Calculated properties

Within r2SCAN, Ti3In2 (space group R-3m) is found to have a bulk modulus K of 98 GPa.
Within r2SCAN, Ni<sub>7</sub>Sr<sub>3</sub>N<sub>4</sub> (space group #71) is found to have a bulk modulus K of 108 GPa.
Within r²SCAN+rVV10, Sc<sub>2</sub>N (space group #227) is found to have a bulk modulus K of 115 GPa.
Ge2Te3 (space group P-31m) was studied in r2SCAN, where its bulk modulus K equals 22 GPa.